r2SCAN ΔSCF on r2SCAN+rVV10 geometries run on hydroxylated α-Al2O3(0001) (15.3 bridging OH/nm²), surface O atom (bonded to H and 2 Al, and to Al of the adsorbate; donating 2 H bonds to O; 0.2 Å above the adsorbate-free surface's top heavy atom) beside the adsorbed product of the step O-H* + AlMe3 → O-AlMe2* + CH4, surface concentration Γ = 0.73 nm⁻² (remark: its lab check passed, but had no case like this; the product may have lower forms) finished: oxygen 1s ionisation energy referred to the adsorbate-free surface's vacuum level after calibration against a single measured line = 536.11 eV, O 1s binding energy shift relative to the substrate peak = 1.87 eV, initial-state term of ΔEB(O 1s) relative to the substrate line = 1.33 eV, final-state (screening) contribution to the O 1s binding energy shift from the substrate line = 0.54 eV
HSE06 ΔSCF on r2SCAN+rVV10 geometries run on (101) surface of α-cristobalite SiO2 with a single-silanol density of 4.9 nm⁻², surface O atom (bonded to H and Si, and to Hf of the adsorbate; level with the adsorbate-free surface's top heavy atom) beside the adsorbed product of the step O-Hf(NEtMe)3* + iPrOH → O-Hf(NEtMe)2(OiPr)* + HNEtMe (earlier: Hf(NEtMe)4 binds at O-H and loses NEtMe as HNEtMe), surface concentration Γ = 0.61 nm⁻² (remark: its lab check passed, but had no case like this; the product may have lower forms) finished: oxygen 1s ionisation energy referred to the adsorbate-free surface's vacuum level after calibration against a single measured line = 538.80 eV, O 1s binding energy shift relative to the substrate peak = 0.85 eV
HSE06 ΔSCF on r2SCAN+rVV10 geometries run on hydroxylated m-HfO2(-111) with terminal and bridging OH coverages of 2.3 and 2.3 nm⁻², surface O atom (bonded to Hf, and to Hf of the adsorbate; level with the adsorbate-free surface's top heavy atom) beside the adsorbed product of the step O-H* + O-HfI3* → (O)2HfI2* + HI (earlier: HfI4 binds at O-H and loses I as HI), surface concentration Γ = 0.76 nm⁻² (remark: its lab check passed, but had no case like this; the product may have lower forms) finished: oxygen 1s ionisation energy referred to the adsorbate-free surface's vacuum level after calibration against a single measured line = 534.55 eV, O 1s binding energy shift relative to the substrate peak = -0.64 eV